Computed values

| Compound | Space group | Case | Theory | Remark | Result |
|---|---|---|---|---|---|
| Hf₂PdH₂(101) slab | I4/mmm | slab thickness = 9.2 Å | rMS-RPBEl | - | mean density of states in a window of roughly ±0.2 eV centred on EF 0.631 states/eV per atom |
| V4NiGa | Cmmm | (100) surface, 7.8 Å film | HISS | - | mean density of states in a window of roughly ±0.2 eV centred on EF 0.570 states/eV per atom |
| CaPtGa₂ | Cmcm | - | GGA-PBEsol | - | mean density of states in a window of roughly ±0.2 eV centred on EF 0.429 states/eV per atom; Hill shear modulus 35.34 GPa; Young's modulus E in the Hill approximation 91.25 GPa; ν (Hill average) 0.291; longitudinal wave speed cL in a polycrystal 3.788 km s⁻¹; aggregate shear-wave velocity VS 2.056 km s⁻¹ |
| Ag2Cu7 | R-3 | - | DFT-LDA | - | mean density of states in a window of roughly ±0.2 eV centred on EF 0.293 states/eV per atom |
| Y₂Cu₆Al(11-20) slab | P-3m1 | slab thickness = 10.7 Å | GGA-PBEsol | - | mean density of states in a window of roughly ±0.2 eV centred on EF 0.608 states/eV per atom |
| Ag₂Te₃(001) slab | Immm | slab thickness = 5.0 Å | GGA-PBEsol | - | mean density of states in a window of roughly ±0.2 eV centred on EF 0.779 states/eV per atom |
| Ba₃Pd₇In₂(100) slab | C2/m | slab thickness = 9.4 Å | r2SCAN+SOC | - | mean density of states in a window of roughly ±0.2 eV centred on EF 0.454 states/eV per atom |
| RhPdBi4 | P4/mmm | - | r²SCAN | - | mean density of states in a window of roughly ±0.2 eV centred on EF 0.427 states/eV per atom |
| TiNb2Mo3 | P4/mmm | - | r2SCAN+SOC | - | mean density of states in a window of roughly ±0.2 eV centred on EF 1.084 states/eV per atom |
| In₃Cu₂Co₂Sb₃(11-20) slab | P3m1 | slab thickness = 4.1 Å | GGA-PBEsol | - | mean density of states in a window of roughly ±0.2 eV centred on EF 0.759 states/eV per atom |
| Ru2CoCu | P-6m2 | (11-20) surface, 3.9 Å film | GGA-PBEsol | - | mean density of states in a window of roughly ±0.2 eV centred on EF 1.114 states/eV per atom; degree of spin polarisation around EF -14.29 %; highest spin moment of any atom 1.727 μ_B |
| Zr₅Se₄ | I4/m | - | GGA-PBEsol | - | mean density of states in a window of roughly ±0.2 eV centred on EF 0.644 states/eV per atom; Hill shear modulus 39.68 GPa; Young's modulus E in the Hill approximation 102.9 GPa; C11 120.1 GPa; C12 62.38 GPa; C13 60.37 GPa |
| Hf3TaSe8 | P2/m | sheet, 1 layer | HSE06+D3(BJ) | - | mean density of states in a window of roughly ±0.2 eV centred on EF 0.242 states/eV per atom |
| MnRh₅In₄(101) slab | P4/mmm | slab thickness = 9.3 Å | GGA-PBEsol | - | mean density of states in a window of roughly ±0.2 eV centred on EF 0.572 states/eV per atom; degree of spin polarisation around EF 9.71 %; highest spin moment of any atom 3.668 μ_B |
| HfNb₂Sn | P2₁/m | - | HSE12 | - | mean density of states in a window of roughly ±0.2 eV centred on EF 0.500 states/eV per atom |
| MnPt3Cu | Cmcm | (001) surface, 7.7 Å film | HSE12s | not the ground state | mean density of states in a window of roughly ±0.2 eV centred on EF 0.327 states/eV per atom; degree of spin polarisation around EF -0.19 %; highest spin moment of any atom 4.631 μ_B |
| D0a MoNi₃(001) slab | - | slab thickness = 4.4 Å | OFR2 | - | mean density of states in a window of roughly ±0.2 eV centred on EF 0.733 states/eV per atom |
| HfZr₂ | P6/mmm | - | r2SCAN+SOC | - | mean density of states in a window of roughly ±0.2 eV centred on EF 0.712 states/eV per atom; avg. Fermi velocity vF 3.665 10⁵ m/s |
| CaLaAuZn | F-43m | - | r²SCAN | - | mean density of states in a window of roughly ±0.2 eV centred on EF 0.658 states/eV per atom; avg. Fermi velocity vF 4.359 10⁵ m/s |
| Sc2Ni6Si | P-3m1 | (0001) surface, 21.2 Å film | r²SCAN | - | mean density of states in a window of roughly ±0.2 eV centred on EF 0.482 states/eV per atom |
| Hf₃Ru₂Ir | P4/mmm | - | GGA-PBEsol | - | mean density of states in a window of roughly ±0.2 eV centred on EF 0.502 states/eV per atom |
| Co₂PtNi₃Al₆(100) slab | P2/m | slab thickness = 6.1 Å | r²SCAN | doubtful | mean density of states in a window of roughly ±0.2 eV centred on EF 0.412 states/eV per atom; degree of spin polarisation around EF -14.75 % |
| CoPtNi₃(11-20) slab | R3m | slab thickness = 3.9 Å | DFT-LDA | - | mean density of states in a window of roughly ±0.2 eV centred on EF 1.687 states/eV per atom; degree of spin polarisation around EF -74.11 %; highest spin moment of any atom 1.946 μ_B |
| ordered Ga₁.₅Al₀.₅NP | R3m | - | vdW-DF3-opt2 | - | mean density of states in a window of roughly ±0.2 eV centred on EF 0.079 states/eV per atom |
| V₂Pt(101) slab | I4/mmm | slab thickness = 12.9 Å | HSE | - | mean density of states in a window of roughly ±0.2 eV centred on EF 0.570 states/eV per atom |
| KAgInCl₆(100) slab | C2 | slab thickness = 10.4 Å | r2SCAN+SOC | - | mean density of states in a window of roughly ±0.2 eV centred on EF 0.565 states/eV per atom |
| LaPtRhGe₂(100) slab | P4/nmm | slab thickness = 8.5 Å | DFT-LDA | - | mean density of states in a window of roughly ±0.2 eV centred on EF 0.660 states/eV per atom |
| CaPdCuGa | R3m | - | GGA-PBEsol | - | mean density of states in a window of roughly ±0.2 eV centred on EF 0.465 states/eV per atom; avg. Fermi velocity vF 7.143 10⁵ m/s; Hill shear modulus 28.44 GPa; Young's modulus E in the Hill approximation 73.87 GPa; C11 149.2 GPa; C12 68.33 GPa |
| Pd | R-3m | - | HSEsol | - | mean density of states in a window of roughly ±0.2 eV centred on EF 1.738 states/eV per atom; avg. Fermi velocity vF 2.968 10⁵ m/s |
| WRu5 | P-62m | (10-10) surface, 8.2 Å film | TM | - | mean density of states in a window of roughly ±0.2 eV centred on EF 1.288 states/eV per atom |
| CoAuSn₄ | - | film, in (10-10) orientation,, roughly 8 Å in thickness, corresponding to a {211} face of the cubic parent | BEEF-vdW | - | mean density of states in a window of roughly ±0.2 eV centred on EF 0.603 states/eV per atom |
| Ti₅Rh₄Pd | P4/mmm | - | HISS | - | mean density of states in a window of roughly ±0.2 eV centred on EF 0.578 states/eV per atom |